Calculated properties

| Compound | Symmetry | System | Theory | Remark | Surface energy σ [J/m^2] |
|---|---|---|---|---|---|
| AlAu5 | No. 189 | (10-10) face, 8.6 Å thick | PBEsol | - | 1.15 |
| CrRbSe2 | No. 164 | (11-20) face, 7.6 Å thick | PBEsol | - | 0.47 |
| Mg3ZrPt2 | Pmc21 | (110) surface, 3.7 Å film | r2SCAN+SOC | doubtful: it includes the strain energy of another functional's geometry | 1.40 |
| Mo3VTa2 | No. 123 | (101) face, 11.9 Å thick | r2SCAN+SOC | doubtful: it includes the strain energy of another functional's geometry | 3.27 |
| La2Pd6P | R-3m | (0001) surface, 17.0 Å film | rev-vdW-DF2 | doubtful: it includes the strain energy of another functional's geometry | 1.19 |
| In2La6N | No. 225 | (111) face, 17.5 Å thick | HISS | doubtful: it includes the strain energy of another functional's geometry | 0.84 |
| MnMoNbTa | No. 99 | (110) face, 6.6 Å thick | PET-OMat-S (machine-learned potential) | - | 2.53 |
| Cu2AgPt | No. 139 | (100) face, 6.0 Å thick | MACE-MPA-0 (machine-learned potential) | - | 1.21 |
| AuPd2RhMg4 | No. 166 | (11-20) face, 8.9 Å thick | PET-OMat-S (machine-learned potential) | - | 1.04 |
| TaTi3 | No. 44 | (100) face, 4.2 Å thick | r2SCAN | - | 2.14 |
| V3PtN | C2/m | (100) surface, 13.2 Å film | HSE06 | doubtful: it includes the strain energy of another functional's geometry | 2.71 |
| Zn2Pt3Ti2 | No. 166 | (0001) face, 13.2 Å thick | PBEsol | - | 0.99 |
| ScYGe2 | No. 26 | (010) face, 11.1 Å thick | SOGGA | doubtful: it includes the strain energy of another functional's geometry | 1.68 |
| Zn5Cu4Pd | No. 123 | (110) face, 6.3 Å thick | PBEsol | doubtful: the cells may differ in a second way, such as a distortion that only some of them made, so their differences needn't come from the stated change | 1.36 |
| NiSiP2 | No. 156 | (11-20) face, 5.2 Å thick | HSE06 | doubtful: it includes the strain energy of another functional's geometry | 0.89 |
| KTiS2 | R3m | (11-20) surface, 5.3 Å film | r2SCAN | - | 0.37 |
| GaIn4As5 | No. 82 | (100) face, 14.2 Å thick | r2SCAN | - | 0.89 |
| In3ZnSr4 | No. 123 | (110) face, 13.9 Å thick | r2SCAN+D4 | doubtful: it includes the strain energy of another functional's geometry | 0.60 |
| Fe5Cr2 | No. 139 | (101) face, 8.4 Å thick | r2SCAN | doubtful | 2.42 |
| MoNbN | No. 129 | (100) face, 9.2 Å thick | PBEsol | - | 3.30 |
| Ir3Ta | No. 166 | (0001) face, 4.5 Å thick | HSE06 | doubtful: it includes the strain energy of another functional's geometry | 2.90 |
| Fe2NdSi2 | No. 139 | (101) face, 3.7 Å thick | PBEsol | - | 2.30 |
| SnPb4Se2Te3 | No. 12 | (010) face, 6.7 Å thick | SevenNet-l3i5 (machine-learned potential) | - | 0.40 |
| W5Ta2 | No. 166 | (0001) face, 12.9 Å thick | MACE-MPA-0 (machine-learned potential) | - | 3.72 |